Crystal; Space group; Functional; Unscreened Drude plasma energy [eV]; Smallest principal value of unscreened ħω_p [eV]; Percentage of solar radiation absorbed by an opaque slab [%]; VLT (10 nm film) [%]; Absorptive part ε_2 of the interband dielectric function averaged from 800 to 2500 nm
Rh3P2; P-4m2; DFT (r2SCAN); 3.69; 3.47; 49; 20; 26